We ran PBE0-D3(BJ)/SMD//B3LYP-D4 on the aqueous cleavage of the B-O bond of B(OH)F-OSi(OH)3 (a cluster model of borosilicate glass) by F⁻ with NH4⁺ (3 further explicit waters, etchant at 1 mol/L, its parts already together, associative path) (remark: this method missed its lab check) and found that its ΔG of the reactant complex vs. separated reactants (25 °C) is 4.6 kJ mol⁻¹, its ΔG(INT1, adduct) at 25 °C relative to separated reactants is -29.2 kJ mol⁻¹, its Gibbs free energy change from the separated reactants to the second intermediate, an adduct, at 25 °C is 26.2 kJ mol⁻¹ and its ΔG(separated reactants → product complex) at 25 °C is -22.1 kJ mol⁻¹.